{"formula": "ordered Ga0.5Al0.5N", "sg": "P3m1", "case": "+3% biaxial strain in the (0001) plane", "xc": "HSE06@PBE", "calculated band-gap energy [eV]": 3.73}
{"formula": "GeS", "sg": "R3m", "xc": "HSE06@PBE", "remark": "doubtful: the step to a band edge, which was taken from another method's bands, may not hold here", "calculated band-gap energy [eV]": 0.19, "experiment": "GeS (Pnma): band gap 1.8 eV (300 K)"}
{"formula": "potassium hexafluorostannate(IV)", "sg": "Fm-3m", "xc": "mBJ", "calculated band-gap energy [eV]": 8.50}
{"formula": "ordered Nb0.5Ta0.5N", "sg": "P-3m1", "xc": "r2SCAN meta-GGA", "calculated band-gap energy [eV]": 0.00}
{"formula": "tetragonal magnesium dihydride", "xc": "revPBE", "calculated band-gap energy [eV]": 3.85}
{"formula": "zinc-blende BP", "sg": "F-43m", "case": "-1% uniaxial strain along [111]", "xc": "GFN1-xTB (tight binding)", "calculated band-gap energy [eV]": 2.02, "experiment": "unstrained BP (adamantine, F-43m): band gap 2.0 eV (300 K)"}
{"formula": "zinc-blende ZnSe", "sg": "F-43m", "case": "+2% uniaxial strain along [001], other dimensions held", "xc": "HSE06@PBE", "calculated band-gap energy [eV]": 2.25, "experiment": "unstrained ZnSe (F-43m): band gap 2.6 eV (0 K)"}
{"formula": "HfSiC2", "sg": "R3m", "case": "+2% uniaxial strain along [0001], other dimensions held", "xc": "rSCAN", "calculated band-gap energy [eV]": 1.52}
{"formula": "aluminium nitride", "case": "at 20 GPa", "xc": "GW (G₀W₀@PBE)", "calculated band-gap energy [eV]": 6.62, "experiment": "AlN (2H, P63mc) at ambient pressure: band gap 6.2 eV (direct)"}
{"formula": "IrAl3", "sg": "P63/mmc", "xc": "r2SCAN meta-GGA", "calculated band-gap energy [eV]": 0.00}
{"formula": "zinc-blende Sn0.5Ge0.5", "case": "+0.8% biaxial strain in the (001) plane", "xc": "RPBE", "calculated band-gap energy [eV]": 0.00}
{"formula": "InBPSb", "sg": "R3m", "case": "+1.5% biaxial strain in the (0001) plane", "xc": "HSE06@PBE", "calculated band-gap energy [eV]": 1.12}
{"formula": "SrAgTeF", "sg": "P4/nmm", "case": "on the lattice of BaAgTeF", "xc": "HSE06@PBE", "calculated band-gap energy [eV]": 2.01}
{"formula": "KSnP", "sg": "P6_3mc", "case": "on the lattice of KSnAs", "xc": "HSE06 hybrid DFT", "calculated band-gap energy [eV]": 0.94}
{"formula": "cubic strontium dichloride", "xc": "revPBE+D3", "calculated band-gap energy [eV]": 5.56, "experiment": "band gap 7.5 eV"}
{"formula": "RuNbCN", "sg": "R3m", "xc": "GGA-PBEsol", "remark": "doubtful: the gap is so narrow that the bands may be crossed or inverted", "calculated band-gap energy [eV]": 0.03}